Simulation summary

Task: estimate the r²SCAN+rVV10 result for polar o-HfO<sub>2</sub> (010) (bulk Pmn2_1, free-standing slab, 8 cation layers) (indices based on a 3.4 × 5.1 × 3.8 Å unit cell, bare surfaces) (remark: this method missed its lab check; it may have no barrier to the lower form; only metastable).
Answer: Δd_1,2/d<sub>bulk</sub> (cation layers counted from the surface, average of both surfaces) 1.0 %, Δd_2,3/d<sub>bulk</sub> (cation layers counted from the surface, average of both surfaces) 2.6 %, Δd_3,4/d<sub>bulk</sub> (cation layers counted from the surface, average of both surfaces) 0.2 % and Δd_4,5/d<sub>bulk</sub> (cation layers counted from the surface, average of both surfaces) 0.1 %